crystal, space group, case, method, remark, result
Au2Ga2Sn, "P-3m1, No. 164", -, SCAN+rVV10, -, density of states within about 0.2 eV of the Fermi level 0.380 states/eV per atom
CoNiCuAl2, "P3m1, No. 156", -, LDA, -, volume 12.5 Å³/atom
Cd3HgZn2Te6, P3m1, -, PBEsol, -, lowest optical phonon at the zone centre (negative if imaginary) 17.26 cm⁻¹
Cd2HgZnSe4, "Cm, No. 8", +0.8% (001) biaxial strain, PET-OMat-S (machine-learned potential), -, volume 28.7 Å³/atom
WCu2Ag, "P4/mmm, No. 123", -, r2SCAN+SOC, -, volume 14.0 Å³/atom
Ni6Ga4AlSi, "I4/mmm, No. 139", -, PBEsol, -, bulk modulus 181 GPa
Cd4SeTe3, Cmmm, -, revTPSS, doubtful: it includes the strain energy of another functional's geometry, formation energy -0.30 eV/atom
La2NiPd3As4, "C222, No. 21", -, r2SCAN, -, density 8.346 g/cm³; mean distance to the nearest neighbour 2.618 Å; lattice constant a 6.078 Å; lattice constant b 10.28 Å; lattice constant c 6.083 Å; mean distance from Ni to its 4 nearest neighbours 2.419 Å
Ca2Rh3Zn, "R-3m, No. 166", -, PBEsol, -, density of states within about 0.2 eV of the Fermi level 0.887 states/eV per atom; shear modulus (Hill average) 45.32 GPa; Young's modulus (Hill average) 120.6 GPa; elastic constant C11 192.4 GPa; elastic constant C12 101.6 GPa; elastic constant C13 70.65 GPa
Ba2OPo, "P4/nmm, No. 129", -, DD-RSH-CAM, -, theoretical band gap 2.91 eV
Rb2ZnSiTe4, "I-42m, No. 121", -, PET-OMAD-S (machine-learned potential), -, elastic constant C44 9.37 GPa; Poisson's ratio (Hill average) 0.252; longitudinal speed of sound in a polycrystal 2.644 km/s; transverse speed of sound in a polycrystal 1.522 km/s; elastic Debye temperature 157.8 K
InAl2NP2, P3m1, at 8 GPa, PET-OMat-S (machine-learned potential), -, mean lattice thermal conductivity at 300 K 29.74 W/(m K); lattice thermal conductivity across the c axis at 300 K 34.67 W/(m K); lattice thermal conductivity along the c axis at 300 K 19.87 W/(m K); mean lattice thermal conductivity at 300 K with a single isotope of each element 29.79 W/(m K)